First-principles data

formula, symmetry, theory, enthalpy of formation [eV atom⁻¹]
CsRbMg2Br6, P-6m2, PET-MAD-S 1.6+D3(BJ) (machine-learned potential), -2.07
CsHg4As3, P4/mmm, PBE, 0.01
ordered Al0.5In0.5N, "C2/m, #12", SevenNet-0 (machine-learned potential), -0.31
TaNbO4, P21/c, r2SCAN, -2.83